First-principles data

DLPNO-CCSD(T)/CBS//B3LYP-D4 plus ωB97M-V/SMD solvation run on the aqueous reaction H2O + Sn(OH)3(OSi(OH)3) → Si(OH)4 + Sn(OH)4, undissociated molecules at 1 mol/L in pure water, no explicit solvent (remark: checked against only a few measurements) finished: Gibbs energy of reaction at 25 °C = -5.3 kJ/mol
LC-ωPBE-D3(BJ)/SMD//B3LYP-D4 run on H₃PO₄ + Ge(OH)₃(OGeF₃) → P(O)(OH)₂(OGeF₃) + Ge(OH)₄ (in water), non-ionized species at 1 mol·L⁻¹ in pure water, solvent not modeled explicitly (remark: checked against only a few measurements) finished: Gibbs energy of reaction at 25 °C = 14.9 kJ/mol
PBE0-D3(BJ)/SMD//B3LYP-D4 run on H₂O₂ + SiH(GeH₃)₃ → H₂O + Si(OH)(GeH₃)₃ (in water), non-ionized species at 1 mol·L⁻¹ in pure water, solvent not modeled explicitly (remark: checked against only a few measurements) finished: Gibbs energy of reaction at 25 °C = -390.2 kJ/mol
r²SCAN-D4/SMD//B3LYP-D4 run on the aqueous reaction H3PO4 + GeH2(OH)(SiH3) → H2O + P(O)(OH)2(OGeH2SiH3), undissociated molecules at 1 mol/L in pure water, no explicit solvent (remark: checked against only a few measurements) finished: Gibbs energy of reaction at 25 °C = -10.4 kJ/mol
DLPNO-CCSD(T)/CBS//B3LYP-D4 plus ωB97M-V/SMD solvation run on aqueous reaction HF + [BF2(OH)(OSiH3)]⁻ → [BF3(OH)]⁻ + SiH3(OH), non-ionized species at 1 mol·L⁻¹ in pure water, solvent not modeled explicitly (remark: ωB97M-V favors borates' fluorination far too much, to judge by measurements; the continuum hydrates HF too weakly; continuum solvation is poor at so high a charge) finished: Gibbs energy of reaction at 25 °C = -45.2 kJ/mol
DLPNO-CCSD(T)/CBS//B3LYP-D4 plus ωB97M-V/SMD solvation run on the aqueous reaction CH3C(O)OOH + SiH(GeH3)(SiH3)2 → CH3COOH + Si(OH)(GeH3)(SiH3)2, undissociated molecules at 1 mol/L in pure water, no explicit solvent (remark: checked against only a few measurements) finished: Gibbs energy of reaction at 25 °C = -404.1 kJ/mol
ωB97M-V/C-PCM//B3LYP-D4 run on HF + SiHF(OH)₂ → SiF₂(OH)₂ + H₂ (in water), non-ionized species at 1 mol·L⁻¹ in pure water, solvent not modeled explicitly (remark: checked against only a few measurements) finished: Gibbs energy of reaction at 25 °C = -120.5 kJ/mol
ωB97M-V/C-PCM//B3LYP-D4 run on Si(NH₂)₂(SiH₃)(NHSiH₃) + H₃PO₄ → SiH₃(NH₂) + Si(NH₂)₂(SiH₃)(OP(O)(OH)₂) in aqueous solution, non-ionized species at 1 mol·L⁻¹ in pure water, solvent not modeled explicitly (remark: checked against only a few measurements) finished: Gibbs energy of reaction at 25 °C = -53.1 kJ/mol
DLPNO-CCSD(T)/CBS//B3LYP-D4 plus ωB97M-V/SMD solvation run on reaction H₃PO₄ + SiF(OH)(OSiH₃)₂ → SiF(OH)(OSiH₃)(OP(O)(OH)₂) + SiH₃(OH) in aqueous solution, non-ionized species at 1 mol·L⁻¹ in pure water, solvent not modeled explicitly (remark: checked against only a few measurements) finished: Gibbs energy of reaction at 25 °C = 16.3 kJ/mol
ωB97M-V/C-PCM//B3LYP-D4 run on H₂O₂ + SiH₂(OH)(SbH₂) → H₂O + SiH₂(OH)(OSbH₂) (in water), non-ionized species at 1 mol·L⁻¹ in pure water, solvent not modeled explicitly (remark: checked against only a few measurements) finished: Gibbs energy of reaction at 25 °C = -415.2 kJ/mol
LC-ωPBE-D3(BJ)/SMD//B3LYP-D4 run on H₂O + SiH₃(GeH₃) → SiH₃(OH) + GeH₄ (in water), non-ionized species at 1 mol·L⁻¹ in pure water, solvent not modeled explicitly (remark: checked against only a few measurements) finished: Gibbs energy of reaction at 25 °C = -59.4 kJ/mol
DLPNO-CCSD(T)/CBS//B3LYP-D4 plus ωB97M-V/SMD solvation run on H₂O + GeH₄ → H₂ + GeH₃(OH) (in water), non-ionized species at 1 mol·L⁻¹ in pure water, solvent not modeled explicitly (remark: checked against only a few measurements) finished: Gibbs energy of reaction at 25 °C = 4.7 kJ/mol
r²SCAN-D4/SMD//B3LYP-D4 run on transformation of Si(OH)₃(OHf(OH)₃) into Si(OH)₄ and HfCl(OH)₃ by reaction with HCl under aqueous conditions, non-ionized species at 1 mol·L⁻¹ in pure water, solvent not modeled explicitly (remark: checked against only a few measurements) finished: Gibbs energy of reaction at 25 °C = -30.2 kJ/mol
PBE0-D3(BJ)/SMD//B3LYP-D4 run on HCl + Si(OH)(NHSiH₃)₃ → SiH₃(NH₂) + SiCl(OH)(NHSiH₃)₂ (in water), non-ionized species at 1 mol·L⁻¹ in pure water, solvent not modeled explicitly (remark: checked against only a few measurements) finished: Gibbs energy of reaction at 25 °C = -31.5 kJ/mol
PBE0-D3(BJ)/SMD//B3LYP-D4 run on transformation of Ta(O)(OH)₂(OTa(O)(OH)₂) into Ta(O)Br(OH)₂ and Ta(O)(OH)₃ by reaction with HBr under aqueous conditions, non-ionized species at 1 mol·L⁻¹ in pure water, solvent not modeled explicitly (remark: checked against only a few measurements) finished: Gibbs energy of reaction at 25 °C = -13.5 kJ/mol
PBE0-D3(BJ)/SMD//B3LYP-D4 run on the aqueous reaction Si(OH)3(CH2NH2) + H2O → CH3(NH2) + Si(OH)4, undissociated molecules at 1 mol/L in pure water, no explicit solvent (remark: checked against only a few measurements) finished: Gibbs energy of reaction at 25 °C = -113.3 kJ/mol
ωB97M-V/SMD//B3LYP-D4 run on step SiF₂(NH₂)(N(SiH₃)₂) + H₂O → SiF₂(OH)(NH₂) + SiH₃(NHSiH₃) in aqueous medium, non-ionized species at 1 mol·L⁻¹ in pure water, solvent not modeled explicitly (remark: checked against only a few measurements) finished: Gibbs energy of reaction at 25 °C = -40.7 kJ/mol, electronic energy of reaction = -18.5 kJ/mol
ωB97M-V/SMD//B3LYP-D4 run on CH₃C(O)OOH + GeH(GeH₃)₂(SiH₃) → CH₃COOH + GeH(GeH₃)(SiH₃)(OGeH₃) (in water), non-ionized species at 1 mol·L⁻¹ in pure water, solvent not modeled explicitly (remark: checked against only a few measurements) finished: Gibbs energy of reaction at 25 °C = -336.0 kJ/mol, electronic energy of reaction = -340.2 kJ/mol
LC-ωPBE-D3(BJ)/SMD//B3LYP-D4 run on H₂O + Si(OH)(OSiH₃)₂(NHSiH₃) → SiH₃(NH₂) + Si(OH)₂(OSiH₃)₂ (in water), non-ionized species at 1 mol·L⁻¹ in pure water, solvent not modeled explicitly (remark: checked against only a few measurements) finished: Gibbs energy of reaction at 25 °C = -30.1 kJ/mol
PBE0-D3(BJ)/SMD//B3LYP-D4 run on aqueous process that converts HF + In(OH)₂(OIn(OH)₂(H₂O))(H₂O) to InF(OH)₂(H₂O) + In(OH)₃(H₂O), non-ionized species at 1 mol·L⁻¹ in pure water, solvent not modeled explicitly (remark: checked against only a few measurements; the continuum hydrates HF too weakly) finished: Gibbs energy of reaction at 25 °C = -5.7 kJ/mol
ωB97M-V/SMD//B3LYP-D4 run on the aqueous reaction H3PO4 + SiH(SiH3)3 → Si(SiH3)3(OP(O)(OH)2) + H2, undissociated molecules at 1 mol/L in pure water, no explicit solvent (remark: checked against only a few measurements) finished: Gibbs energy of reaction at 25 °C = -34.2 kJ/mol, electronic energy of reaction = -41.8 kJ/mol
r²SCAN-D4/SMD//B3LYP-D4 run on transformation of P(O)(OH)₂(OP(O)(OH)₂) into P(O)F(OH)₂ and H₃PO₄ by reaction with HF under aqueous conditions, non-ionized species at 1 mol·L⁻¹ in pure water, solvent not modeled explicitly (remark: checked against only a few measurements; the continuum hydrates HF too weakly) finished: Gibbs energy of reaction at 25 °C = -38.3 kJ/mol
r²SCAN-D4/SMD//B3LYP-D4 run on transformation of Zr(OH)₃(OZr(OH)₃) into Zr(OH)₃(NH₂) and Zr(OH)₄ by reaction with NH₃ under aqueous conditions, non-ionized species at 1 mol·L⁻¹ in pure water, solvent not modeled explicitly (remark: checked against only a few measurements) finished: Gibbs energy of reaction at 25 °C = 69.0 kJ/mol
ωB97M-V/SMD//B3LYP-D4 run on H₂O + SiH(SiH₃)(OSiH₃)₂ → SiH(OH)(OSiH₃)₂ + SiH₄ (in water), non-ionized species at 1 mol·L⁻¹ in pure water, solvent not modeled explicitly (remark: checked against only a few measurements) finished: Gibbs energy of reaction at 25 °C = -132.9 kJ/mol, electronic energy of reaction = -119.0 kJ/mol
r²SCAN-D4/SMD//B3LYP-D4 run on CH₃C(O)OOH + Si(OH)₃(SiH₃) → CH₃COOH + Si(OH)₃(OSiH₃) (in water), non-ionized species at 1 mol·L⁻¹ in pure water, solvent not modeled explicitly (remark: checked against only a few measurements) finished: Gibbs energy of reaction at 25 °C = -530.3 kJ/mol
DLPNO-CCSD(T)/CBS//B3LYP-D4 plus ωB97M-V/SMD solvation run on the aqueous reaction CH3C(O)OOH + H8Si4 (SMILES [SiH2]1[SiH2][SiH2][SiH2]1) → CH3COOH + H8OSi4 (SMILES O1[SiH2][SiH2][SiH2][SiH2]1), undissociated molecules at 1 mol/L in pure water, no explicit solvent (remark: checked against only a few measurements) finished: Gibbs energy of reaction at 25 °C = -527.7 kJ/mol
ωB97M-V/C-PCM//B3LYP-D4 run on H₂O + SiH(OH)₃ → Si(OH)₄ + H₂ (in water), non-ionized species at 1 mol·L⁻¹ in pure water, solvent not modeled explicitly (remark: checked against only a few measurements) finished: Gibbs energy of reaction at 25 °C = -95.7 kJ/mol
ωB97M-V/SMD//B3LYP-D4 run on HF + GeH₂F(SiH₃) → GeHF₂(SiH₃) + H₂ (in water), non-ionized species at 1 mol·L⁻¹ in pure water, solvent not modeled explicitly (remark: checked against only a few measurements; the continuum hydrates HF too weakly) finished: Gibbs energy of reaction at 25 °C = -44.3 kJ/mol, electronic energy of reaction = -38.8 kJ/mol
PBE0-D3(BJ)/SMD//B3LYP-D4 run on transformation of W(O)₂(OH)(OW(O)₂(OH)) into W(O)₂(OH)(ONH₂) and W(O)₂(OH)₂ by reaction with NH₂OH under aqueous conditions, non-ionized species at 1 mol·L⁻¹ in pure water, solvent not modeled explicitly (remark: checked against only a few measurements) finished: Gibbs energy of reaction at 25 °C = -21.6 kJ/mol
LC-ωPBE-D3(BJ)/SMD//B3LYP-D4 run on HCl + Ge(OH)₂(GeH₃)₂ → GeH₄ + GeCl(OH)₂(GeH₃) (in water), non-ionized species at 1 mol·L⁻¹ in pure water, solvent not modeled explicitly (remark: checked against only a few measurements) finished: Gibbs energy of reaction at 25 °C = -55.9 kJ/mol
LC-ωPBE-D3(BJ)/SMD//B3LYP-D4 run on H₂O + Zr(OH)₃(OZrF₃) → ZrF₃(OH) + Zr(OH)₄ (in water), non-ionized species at 1 mol·L⁻¹ in pure water, solvent not modeled explicitly (remark: checked against only a few measurements) finished: Gibbs energy of reaction at 25 °C = 10.4 kJ/mol
ωB97M-V/SMD//B3LYP-D4 run on aqueous process that converts NH₃ + Al(OH)₂(OAl(OH)₂(H₂O))(H₂O) to Al(OH)₂(NH₂)(H₂O) + Al(OH)₃(H₂O), non-ionized species at 1 mol·L⁻¹ in pure water, solvent not modeled explicitly (remark: checked against only a few measurements) finished: Gibbs energy of reaction at 25 °C = 10.4 kJ/mol, electronic energy of reaction = 21.8 kJ/mol